Calculated properties

An O atom (in ClMoO2; bonded to Mo, and to In of the surface; one of 2 alike) of the adsorbed product of the step MoO2Cl2 → MoO2Cl* + Cl* on clean InAs(110) (surface coverage 0.64 nm⁻²) was studied in r2SCAN on r2SCAN+rVV10 geometries (remark: the product may have lower forms), where its Bader charge of O (ground state) equals -0.92 e.